Calculated properties

Compound  Symmetry  System  Theory  Remark  Result  lab value
cubic Zr₃TiN₄  Pm3̄m, no. 221  -  LAK  doubtful: it includes the strain energy of another functional's geometry  E_form -1.77 eV per atom  -
tetragonal MgHg₂S₃  I4̄m2, no. 119  -  GGA-PBEsol  -  θD from the mean sound velocity 192.4 K  -
TaZrC2  P-4m2  -  GGA-PBEsol  -  N(E) within ~0.2 eV of EF 0.351 states/eV per atom; mean Fermi velocity ⟨vF⟩ 5.666 10⁵ m/s; free-carrier plasma energy averaged over all directions 4.590 eV; basal-plane Drude plasma energy ħω_p 4.638 eV; Drude ħω_p (c-axis component) 4.492 eV; orientationally averaged ρλ figure of merit 13.88 10⁻¹⁶ Ω m²  -
HfTa2CN2  P3m1  on the lattice of HfZr2CN2  GGA-PBEsol  -  product of resistivity and electron mean free path along the c direction 7.843 10⁻¹⁶ Ω m²  -
VTiSi4  F222  -  GGA-PBEsol  -  N(E) within ~0.2 eV of EF 0.327 states/eV per atom; polycrystalline shear modulus in the Voigt-Reuss-Hill approximation 133.1 GPa; VRH Young's modulus 316.3 GPa; free-carrier plasma energy averaged over all directions 3.789 eV; orientationally averaged ρλ figure of merit 18.86 10⁻¹⁶ Ω m²; Voigt-Reuss-Hill Poisson ratio ν_VRH 0.188  -
rhombohedral NaNGeO  R3m, no. 160  -  MS2  -  hole effective mass (harmonic mean over directions) 1.378 m_0  -
cubic Mg₃CdSe₄  P4̄3m, no. 215  -  rev-vdW-DF2  -  electron band mass 0.15 m_0  -
ε-ZrH₂  -  -  GGA-PBEsol  doubtful  polycrystalline shear modulus in the Voigt-Reuss-Hill approximation 33.38 GPa; Voigt-Reuss-Hill Poisson ratio ν_VRH 0.390; isotropic aggregate VP 5.668 km s⁻¹; shear sound speed (polycrystalline) 2.403 km s⁻¹; θD from the mean sound velocity 389.9 K  -
CrB-type CaSi  -  -  PBE+D3  -  N(E) within ~0.2 eV of EF 0.426 states/eV per atom; mean Fermi velocity ⟨vF⟩ 4.011 10⁵ m/s  -
trigonal RhAg  P3m1, no. 156  -  r²SCAN  -  bulk resistivity × MFP, basal plane 7.147 10⁻¹⁶ Ω m²; product of resistivity and electron mean free path along the c direction 14.02 10⁻¹⁶ Ω m²  -
δ-HfN  -  under 6 GPa pressure  PET-OMAD-S (machine-learned potential)  -  compression modulus 264 GPa  HfN (Fm-3m) at ambient pressure: bulk modulus 260 GPa
trigonal BeZnS₂  P3m1, no. 156  ε_biax = -1.5% in the (0001) plane  MS2  -  theoretical lowest direct bandgap 3.648 eV  -